formula, space group, functional, formation energy [eV per atom], expt.
orthorhombic PrEuTiO₄, No. 33, r²SCAN+U, -3.36, -
cubic TiTa₃N₄, No. 221, r2SCAN, -1.24, -
orthorhombic ZrTi₂Co, No. 63, PBEsol, -0.22, -
monoclinic AlMo₃N₅, No. 4, r2SCAN, -0.76, -
orthorhombic W₄MnSi₂, No. 65, r2SCAN, -0.08, -
monoclinic SrCu₂F₆, No. 15, r²SCAN+rVV10, -2.67, -
BaNiTiO4, P1, r²SCAN+U, -2.76, -
monoclinic MgAlGeN₃, No. 4, r2SCAN, -1.02, -
monoclinic InSn₃Sb, No. 12, r²SCAN+rVV10, -0.03, -
monoclinic ScRh₃Al, No. 12, r2SCAN, -0.93, -
Fe3TcO6, R32, r²SCAN+U, -1.66, -
monoclinic ClF, No. 14, rev-vdW-DF2, -0.49, -
tetragonal Bi₂VO₄, No. 139, r²SCAN+U+rVV10, -1.46, -
triclinic Zn₃Bi, No. 2, r²SCAN+rVV10, 0.01, -
hexagonal MgMoCo, No. 194, r2SCAN, 0.34, -
Li5BiO, Pna21, r2SCAN, -1.19, -
trigonal GeC₂Br₂, No. 164, r²SCAN+D4, -0.31, -
orthorhombic Sb, No. 64, r²SCAN+D4, 0.04, "Sb (amorphous, IV, explosive): formation enthalpy 2.54 kcal/mol, or 0.11 eV/atom (298 K, relative to crystalline Sb III)"
monoclinic Ni₄Al₆O₁₅(BO₃), No. 6, r2SCAN, -2.21, -
monoclinic Ba₂SmMgN₃, No. 12, r²SCAN+rVV10, -1.00, -
orthorhombic NbCo₃P₂, No. 59, PBEsol, -0.85, -
monoclinic MnAlB, No. 12, r2SCAN, -0.19, -
Cu2NiWS5, C2, r²SCAN+rVV10, -0.40, -
monoclinic Ta₃Fe₂Si, No. 12, r2SCAN, -0.34, -